compound; space group; case; theory; result
KBa3Ru2O9; P63/mmc; -; WC; net magnetic moment μ 0.33 μB/atom
indium gallium aluminum oxide InGa2AlO6; R3; R3 site ordering, fraction of unlike pairs = 46%; MACE-MPA-0+D3(BJ) (machine-learned potential); energy difference ΔE with respect to the R3 arrangement having 54% dissimilar-atom pairs 10.33 meV atom⁻¹